Simulation summary

formula, symmetry, system, method, remark, result
rhombohedral Rh4Fe, "R-3m, #166", -, HSE06, doubtful, average volume per atom 13.6 Å³/atom
tetragonal Hf2NbGa2, "P4/mbm, #127", -, PET-OMat-S (machine-learned potential), -, average volume per atom 18.6 Å³/atom
Tl2O, -, sheet, HSE06, -, calculated minimum direct energy gap 1.481 eV
trigonal Ta3Mo2CN4, "P3m1, #156", -, PET-OMat-S (machine-learned potential), -, single-crystal elastic constant C44 177.5 GPa; polycrystalline Poisson's ratio ν (Hill average) 0.256; longitudinal acoustic velocity (polycrystalline average) 7.022 km/s; shear sound speed (polycrystalline) 4.022 km/s; Debye temperature derived from elastic moduli 603.5 K
monoclinic TiCr3C2N2, "C2/m, #12", -, HSE06, -, calculated energy gap 0.00 eV
orthorhombic YNiAlGa, "Cmc21, #36", -, HSE06, -, "near-Fermi-level density of states (DOS, window half-width ≈ 0.2 eV) 0.327 states/eV per atom; G_VRH 59.31 GPa; isotropic Young's modulus in the Voigt–Reuss–Hill (VRH) scheme 147.8 GPa; polycrystalline Poisson's ratio ν (Hill average) 0.246; longitudinal acoustic velocity (polycrystalline average) 5.503 km/s; shear sound speed (polycrystalline) 3.193 km/s"
tetragonal ZrFePd2, "I4/mmm, #139", -, SevenNet-l3i5 (machine-learned potential), -, average volume per atom 15.7 Å³/atom
monoclinic C10H9BrClNO2, "P21, #4", 4 GPa, r2SCANh, -, calculated energy gap 4.63 eV